- TiNbO4 [I-4m2]: DFT-PBE density of electronic states g(E) within roughly 0.2 eV on either side of the Fermi level 0.579 states/eV per atom, spin polarisation near the Fermi level 71.76 %, highest spin moment of any atom 0.358 μB, energy difference ΔE with respect to the P-421m phase 6.09 meV/atom
- CdZn4Se5 [I-4m2], -2.4% biaxial strain in the (001) plane: Stillinger-Weber (force field) average volume per atom 23.1 Å^3/atom
- In4PAs3 [P-4m2]: DFT-PBEsol average volume per atom 27.3 Å^3/atom
- MoSeTe [P-6m2], +1.5% biaxial strain in the (0001) plane, other dimensions held: PBE+rVV10L theoretical E_gap 0.45 eV
- Cu3TeS3Cl [R3m], +4.5% shear strain between [1-100] and [11-20]: WC me* 0.54 m0
- Co4NiPtCu2 [P2/m]: DFT-PBEsol density of electronic states g(E) within roughly 0.2 eV on either side of the Fermi level 1.184 states/eV per atom, spin polarisation near the Fermi level -69.26 %, highest spin moment of any atom 1.706 μB
- Zn7S4Se3 [R3m]: DFT-PBEsol harmonic average of the effective mass of holes over crystal directions 0.357 m0
- CO2 (carbon dioxide) [P6_222]: AM05 me* 1.19 m0
- GeTe, sheet: HSE06@PBE ionization potential (IP) 4.10 eV
- B-type scandium oxide, +4.5% axial strain in the [001] direction: DFT-PBEsol strain energy Es 18.65 meV/atom, uniaxial stress σ (positive in tension) 11.58 GPa
- rutile tin dioxide [P4_2/mnm], under biaxial strain of +1.2% in the (001) plane: rigid-ion Morse (force field) lowest ω_opt(Γ) (< 0 if imaginary) 169.2 cm⁻¹
- YAlO3 (yttrium orthoaluminate) [R-3c], R-3c symmetry prior to optimization: DFT-PBEsol lattice parameter a 5.265 angstrom, length of lattice vector c 12.61 angstrom, mass per unit volume 5.394 g/cc, average nearest-neighbor distance 1.959 angstrom, shortest Al–X distance (X any atom) 1.893 angstrom; vs measured: YAlO3 (orthorhombic, Pnma): density = 5.35 g/cm³ (single crystal, undoped)